crystal, space group, method, result
Na2Ni2SnO6, C2, DFT (r2SCAN), formation energy from the elements -1.51 eV per atom
cubic VMoF6, Fm-3m, r²SCAN+U, average volume per atom 15.9 Å³ per atom